RPBE run on diffusion of the Mo self-interstitial along the (114)[1-10] symmetric tilt grain boundary in C11b MoSi2 (remark: not checked against measurements) finished: energy of the defect at the boundary minus that of the same defect in bulk MoSi2 = -5.34 eV